| crystal | system | functional | remark | substitutional energy [eV] |
|---|---|---|---|---|
| vacancy-ordered double perovskite dipotassium hexabromoplatinate | Se incorporated on the Br sublattice (Se_Br), 1 in 24 | revTPSS | doubtful: it includes the strain energy of another functional's geometry | 1.8 |